Calculations on Au₅Ba₅Sr (C2/m, monoclinic) with r²SCAN yield a Sr–Au nearest-neighbor distance of 3.21 Å and a Ba–Au nearest-neighbor distance of 3.26 Å.
Calculations on Au₄CaScZn₂ (R3̄m, rhombohedral) with r²SCAN yield an Au–Zn nearest-neighbor distance of 2.74 Å, a Sc–Au nearest-neighbor distance of 2.74 Å and a Ca–Au nearest-neighbor distance of 3.03 Å.
With r²SCAN+rVV10, we obtain for CrCsTe₂ (R3m, rhombohedral) a Cr–Te nearest-neighbor distance of 2.79 Å and a Cs–Te nearest-neighbor distance of 3.72 Å.
Calculations on Cl₃Er₅O₁₀Se₂ (C2/m, monoclinic) with r²SCAN yield a Se–O nearest-neighbor distance of 1.65 Å, an Er–O nearest-neighbor distance of 2.15 Å and an Er–Cl nearest-neighbor distance of 2.78 Å.
With r²SCAN, we obtain for Ca₈Ga₂Sn (C2/m, monoclinic) a Ca–Ga nearest-neighbor distance of 3.05 Å and a Ca–Sn nearest-neighbor distance of 3.27 Å.
Calculations on C4H15N9O12 (P-1) with r²SCAN+rVV10 yield a H–O nearest-neighbor distance of 0.99 Å, a H–N nearest-neighbor distance of 1.02 Å, a C–H nearest-neighbor distance of 1.09 Å, an O–N nearest-neighbor distance of 1.24 Å and a C–N nearest-neighbor distance of 1.29 Å.
Calculations on Cl₆Ra₂Sr (Immm, orthorhombic) with r²SCAN+rVV10 yield a Sr–Cl nearest-neighbor distance of 3.03 Å and a Ra–Cl nearest-neighbor distance of 3.21 Å.
With r²SCAN, we obtain for Mo₄Ti₄V₃ (C2/m, monoclinic) a V–Mo nearest-neighbor distance of 2.62 Å and a Ti–Mo nearest-neighbor distance of 2.66 Å.
Calculations on full-Heusler HfMnRh₂ with r²SCAN yield a Hf–Rh nearest-neighbor distance of 2.73 Å and a Mn–Rh nearest-neighbor distance of 2.73 Å.
With r²SCAN, we obtain for GeRh₂Sr₂ (C2/c, monoclinic) a Rh–Ge nearest-neighbor distance of 2.49 Å and a Sr–Rh nearest-neighbor distance of 3.13 Å.
With r²SCAN, we obtain for Al₂F₉In₃ (R3̄c, rhombohedral) an Al–F nearest-neighbor distance of 1.75 Å and an In–F nearest-neighbor distance of 2.57 Å.
Calculations on LuO₆PuRa₂ (Fm3̄m, cubic) with r²SCAN+U yield a Pu–O nearest-neighbor distance of 2.14 Å, a Lu–O nearest-neighbor distance of 2.21 Å and a Ra–O nearest-neighbor distance of 3.08 Å.
With r²SCAN+rVV10, we obtain for I₆ScTh (P3̄1m, trigonal) a Sc–I nearest-neighbor distance of 2.95 Å and a Th–I nearest-neighbor distance of 3.09 Å.
Calculations on TaCrIr2 (I4/mmm) with r²SCAN yield a Cr–Ir nearest-neighbor distance of 2.73 Å and a Ta–Ir nearest-neighbor distance of 2.73 Å.
With r²SCAN+U, we obtain for F₅Na₂Ti (P2₁/c, monoclinic) a Ti–F nearest-neighbor distance of 1.90 Å and a Na–F nearest-neighbor distance of 2.23 Å.
Calculations on IrSc₄Zn (F4̄3m, cubic) with r²SCAN yield a Sc–Ir nearest-neighbor distance of 2.63 Å, a nearest-neighbour spacing d(Zn–Zn) of 2.81 Å and a Sc–Zn nearest-neighbor distance of 2.97 Å.
With r²SCAN, we obtain for Na2ZnPd2O6 (C2/m) a Pd–O nearest-neighbor distance of 2.01 Å, a Zn–O nearest-neighbor distance of 2.05 Å and a Na–O nearest-neighbor distance of 2.37 Å.
With r²SCAN, we obtain for VCrMn2 (P4/mmm) a V–Mn nearest-neighbor distance of 2.60 Å and a Cr–Mn nearest-neighbor distance of 2.64 Å.
Calculations on CdHZr₃ (Pm3̄m, cubic) with r²SCAN yield a Zr–H nearest-neighbor distance of 2.24 Å and a Zr–Cd nearest-neighbor distance of 3.16 Å.
With r²SCAN, we obtain for Ga₇La₃Ni₄ (C2/m, monoclinic) a Ni–Ga nearest-neighbor distance of 2.40 Å and a La–Ni nearest-neighbor distance of 2.80 Å.
Calculations on C17H17ClO4 (P-1) with r²SCAN+rVV10 yield a H–O nearest-neighbor distance of 1.00 Å, a C–H nearest-neighbor distance of 1.08 Å, a C–O nearest-neighbor distance of 1.24 Å, a nearest-neighbour spacing d(C–C) of 1.38 Å and a C–Cl nearest-neighbor distance of 1.75 Å.
With r²SCAN, we obtain for Ni2AuSn (Fm-3m) a Ni–Au nearest-neighbor distance of 2.66 Å and a Ni–Sn nearest-neighbor distance of 2.66 Å.
With r²SCAN, we obtain for AlNiS₂ (I2₁2₁2₁, orthorhombic) a Ni–S nearest-neighbor distance of 2.22 Å and an Al–S nearest-neighbor distance of 2.25 Å.
Calculations on CuHf₄N₃ (R3̄m, rhombohedral) with r²SCAN yield a Hf–N nearest-neighbor distance of 2.23 Å and a Cu–Hf nearest-neighbor distance of 2.75 Å.
Calculations on NaPu2F6 (I4/mmm) with r²SCAN yield a Pu–F nearest-neighbor distance of 2.38 Å and a Na–F nearest-neighbor distance of 2.47 Å.
Calculations on NpO₈P₂Rb (C2/m, monoclinic) with r²SCAN yield a P–O nearest-neighbor distance of 1.48 Å, a Np–O nearest-neighbor distance of 2.08 Å and a Rb–O nearest-neighbor distance of 3.00 Å.
With r²SCAN, we obtain for Mn₂Ta₃W (P4/mmm, tetragonal) a Ta–Mn nearest-neighbor distance of 2.66 Å and a Ta–W nearest-neighbor distance of 2.76 Å.
Calculations on GaPd₄Pt₂ (P1, triclinic) with r²SCAN yield a Pd–Ga nearest-neighbor distance of 2.59 Å, a Pt–Ga nearest-neighbor distance of 2.64 Å, a Pd–Pt nearest-neighbor distance of 2.69 Å, a nearest-neighbour spacing d(Pd–Pd) of 2.70 Å and a nearest-neighbour spacing d(Pt–Pt) of 2.73 Å.
With r²SCAN, we obtain for Al₂Si₂Sr (P3̄m1, trigonal) an Al–Si nearest-neighbor distance of 2.53 Å and a Sr–Si nearest-neighbor distance of 3.18 Å.
Calculations on O₄SZn (Pmn2₁, orthorhombic) with r²SCAN yield a S–O nearest-neighbor distance of 1.46 Å and a Zn–O nearest-neighbor distance of 2.02 Å.
Calculations on Al₂CuTa (P4/mmm, tetragonal) with r²SCAN yield a Cu–Al nearest-neighbor distance of 2.73 Å and a Ta–Al nearest-neighbor distance of 2.73 Å.
Calculations on LuN₂Se₃U₂ (I4/mmm, tetragonal) with r²SCAN yield a U–N nearest-neighbor distance of 2.27 Å and a Lu–Se nearest-neighbor distance of 2.75 Å.